DFT (PBEsol) predicts that the (100) surface of GeSiO4 (Pmn21) (4.2 Å film) has a mean distance to the nearest neighbour of 1.688 Å, a distance between the film's outermost nuclei of 4.825 Å and a shortest distance between two atoms of 1.526 Å.
DFT (PBE) predicts that GaScAl2B2N6 (Cm, #8) has a mean electronic relative permittivity of 5.686 and a long-wavelength refractive index (mean over directions) of 2.385.
DFT (PBE) predicts that a phosphorus substitutional on arsenic (PAs) (4-fold site) in InGaNAs (P3m1, #156) (substitution level 1/8) has a density of states within about 0.4 eV of the Fermi level of 0.111 states/eV per atom.
DFT-LDA gives the neutral niobium vacancy (VNb) in ordered Ta0.5Nb0.5C (P-6m2, #187) (32-atom cell, μ_i = μ_i(pure element)) a formation energy of 5.13 eV.
DFT (PBE) gives wurtzite BN(11-20) (3.8 Å thick film) a surface energy of 2.45 J/m².
DFT (PBE) predicts that a film with its surfaces parallel to the (110) planes of SnO2 (ca. 7 Å thick) has a calculated band gap of 1.46 eV.
MACE-MPA-0 (machine-learned potential) gives AuIn4(001) (Ccce, #68) (6.4 Å thick film) a surface energy of 0.50 J/m².
DFT (PBEsol) predicts that the neutral silicon vacancy (VSi) (site 3 of 5) in SnSi5C6 (P3m1, #156) (supercell of 48 atoms) has a net spin moment of the cell of 0.085 μB and a largest spin moment on one atom of 0.083 μB.
PET-OMat-S (machine-learned potential) gives ordered In0.8Ga0.2P (Imm2, #44) an elastic Debye temperature of 308.5 K.
HSEsol predicts that In2AlAs2Sb (P3m1) has a calculated gap between filled and empty levels of 0.110 eV.
MACE-MPA-0 (machine-learned potential) predicts that a germanium substitutional on phosphorus (GeP) in Li2GaPTe (P4/mmm, #123) (substitution level 1/5) has a substitution energy of 0.70 eV.
r2SCAN meta-GGA gives In8Al2P6SbAs3 (Pm, #6) a calculated band gap of 0.27 eV.
DFT (PBE) gives a film with its surfaces parallel to the (10-10) planes of MgO (around 12 angstroms thick, outermost magnesium swapped out for zinc) an electron affinity of 3.57 eV.
HSE06@PBE predicts that a film with its surfaces parallel to the (0001) planes of Si3N4 (around 7 angstroms thick, outermost nitrogen swapped out for phosphorus) has an ionization energy of 6.71 eV.
DFT (PBE) gives Hf2TiN3(001) (I4/mmm, #139) (13.5 Å thick film) a mean distance to the nearest neighbour of 2.173 Å, a distance between the film's outermost nuclei of 11.32 Å and a shortest distance between two atoms of 2.075 Å.
PBEsol+D3(BJ) gives a neutral As vacancy in cristobalite-type BAsO4 (I-4) (30-atom cell) a calculated widest gap near the Fermi level of 2.501 eV and a calculated gap between filled and empty levels of 0.000 eV.
LDA (VWN)+U gives Rb2ZnNiCl6 (P-3m1, #164) (remark: doubtful: it includes the strain energy of another functional's geometry) an energy of mixing from RbNiCl3 and RbZnCl3 in the P63/mmc structure of -0.590 meV/atom.
DFT (PBE) gives W2MoN3 (P-6m2, #187) a density of states within about 0.4 eV of the Fermi level of 0.520 states/eV per atom.
DFT (PBE) gives a film with its surfaces parallel to the (0001) planes of Rh2S3 (ca. 8 Å thick) an electron affinity of 4.90 eV.
DFT (PBEsol) gives fluorite-type CoSi2 a density of states within about 0.4 eV of the Fermi level of 0.337 states/eV per atom.
DFT-LDA predicts that a neutral tellurium antisite on the tungsten site (TeW) (site 2 of 3) in ordered WSe1.5Te0.5 (Cm, #8) (24-atom cell, μ_i = μ_i(pure element)) (remark: doubtful: it includes the strain energy of another functional's geometry) has a formation energy of 3.41 eV.
MS2 predicts that the (110) surface of AlN (F-43m) (7.7 Å film) has a calculated band gap of 2.60 eV. As measured, bulk AlN (zincblende, F-43m) has a band gap of 5.34 eV.
r2SCAN+D3(BJ) gives a 2D sheet of SnGeSSe3 (Cm, #8) (number of layers: 2) (remark: doubtful) an ionization energy of 6.26 eV.
HSE06 hybrid DFT gives Mg3P2(11-20) (P-3m1, #164) (12.4 Å thick film) a calculated smallest direct gap of 1.621 eV. Measurements on bulk Mg3P2 (Ia-3) find a band gap of 1.6 eV (approximate value).